First-principles data

formula	system	method	remark	bond dissociation energy at 0 K [eV]
gas-phase dissociation PdCpH → PdCp + H	-	r²SCAN-D4//ωB97X-D3(BJ)	not checked against measurements; a structure keeps a stray imaginary mode	2.63
the gas-phase dissociation Ta(NtBu)F → Ta(NtBu) + F	-	CCSD(T)//ωB97X-D3(BJ)	not checked against measurements	6.09
THF-ligated MoO₂Cl₂ losing atomic Cl in the gas phase to form MoO₂Cl(thf)	thf: tetrahydrofuran	r²SCAN-D4//ωB97X-D3(BJ)	not checked against measurements	3.62
gas-phase dissociation Ta(NEt)I3 → Ta(NEt)I2 + I	-	CCSD(T)//ωB97X-D3(BJ)	not checked against measurements	3.43
gas-phase dissociation GeCl₃(hfac) → GeCl₃ + hfac	hfac: hexafluoroacetylacetonato	B2GP-PLYP-D3(BJ)//ωB97X-D3(BJ)	not checked against measurements	3.19
gas-phase dissociation AsH(OiPr)2 → As(OiPr)2 + H	-	CCSD(T)//ωB97X-D3(BJ)	not checked against measurements	2.93
gas-phase dissociation LaCp2(SH) → LaCp2 + SH	-	ωB97M-V//ωB97X-D3(BJ)	not checked against measurements	4.15
the gas-phase dissociation LaH(NEtMe)2 → La(NEtMe)2 + H	-	ωB97M-V//ωB97X-D3(BJ)	not checked against measurements	3.05
PdF(acac)(g) → PdF(g) + acac(g)	acac: acetylacetonato	r²SCAN-D4//ωB97X-D3(BJ)	not checked against measurements	3.20
gas-phase dissociation GeMe3(NiPr2) → GeMe2(NiPr2) + CH3	-	B2GP-PLYP-D3(BJ)//ωB97X-D3(BJ)	not checked against measurements	3.21
gas-phase dissociation TeCl(OtBu) → TeCl + OtBu	-	ωB97M-V//ωB97X-D3(BJ)	not checked against measurements	2.27
SiCl₃(OAc) → SiCl₂(OAc) + Cl (gas phase)	-	CCSD(T)//ωB97X-D3(BJ)	not checked against measurements	4.78